Computed values

self-consistent phonons (a learned potential corrected by r2SCAN+rVV10, on DFT's structure as the potential relaxed it when warm) run on AlTe (P63/mmc) finished: SCPH phonon free energy at 600 K using a machine-learned potential corrected to r2SCAN = -162.6 meV/atom, SCPH anharmonicity parameter σ at T = 600 K with an interatomic potential corrected to the r2SCAN+rVV10 level = 0.278